## SiO₂ (amorphous, 4.1 surface F per nm²), reaction F* + BuSH → SBu* + HF (BuSH = butanethiol), 1.45 nm² cell, gas at 10 Pa
transition-state theory on rev-vdW-DF2//r²SCAN+rVV10 results
remark: this method missed its lab check on sticking probabilities; one patch of a glass that a learned potential made; the slab has a lower form; with estimated vibrations
Arrhenius activation energy of the surface reaction starting from the adsorbed state at 250 °C: 1.58 eV
log10[k(250 °C)/s⁻¹] for the adsorbed precursor state reacting: -2.8
log kb (base 10, backward reaction, s⁻¹) at 250 °C: 5.0
log10 of the reactive sticking probability at 250 °C: -15.5

## β-Si3N4(0001) with 6.0 OH and 6.0 NH per nm², reaction O-H* + HfCl4 → O-HfCl3* + HCl, 1.50 nm² cell, gas at 10 Pa
transition-state theory on optB88-vdW//r²SCAN+rVV10 results
remark: r2SCAN+rVV10 missed its lab check on sticking probabilities; a lower path may exist; includes a surface proton's move; the slab has a lower form
Arrhenius activation energy of the surface reaction starting from the adsorbed state at 250 °C: 1.53 eV
log10[k(250 °C)/s⁻¹] for the adsorbed precursor state reacting: -2.4

## bare W(110) slab, reaction Mo(PhEt)2 → C16H19Mo* + H* (by C-H scission; Mo(PhEt)2 = bis(ethylbenzene)molybdenum) at a full inhibitor layer of bis(dimethylamino)dimethylsilane (bound by SiMe2(NMe2)2 → SiC4H12N* + C2H6N*; 1.3 per nm²), 1.48 nm² cell, gas at 10 Pa
transition-state theory on optB88-vdW//r²SCAN+rVV10 results
remark: not checked against measurements; the inhibitors move aside, over an unknown barrier; with estimated vibrations
Arrhenius activation energy of the surface reaction starting from the adsorbed state at 250 °C: 1.10 eV
log10[k(250 °C)/s⁻¹] for the adsorbed precursor state reacting: 1.1
log kb (base 10, backward reaction, s⁻¹) at 250 °C: 1.7

## bare Ru(0001) slab, reaction Hf(MeCp)2Me(OMe) → C14H19HfO* + H* (by C-H scission; Hf(MeCp)2Me(OMe) = methoxo(methyl)bis(methylcyclopentadienyl)hafnium) at a full inhibitor layer of butanal (bound by butanal → C4H7O* + ½ H2; 3.8 per nm²), less one molecule per cell,, 1.57 nm² cell, gas at 10 Pa
transition-state theory on rev-vdW-DF2//r²SCAN+rVV10 results
remark: not checked against measurements; with estimated vibrations
Arrhenius activation energy of the surface reaction starting from the adsorbed state at 250 °C: 0.84 eV
log10[k(250 °C)/s⁻¹] for the adsorbed precursor state reacting: 2.4
log kb (base 10, backward reaction, s⁻¹) at 250 °C: 7.9
log10 of the reactive sticking probability at 250 °C: -8.6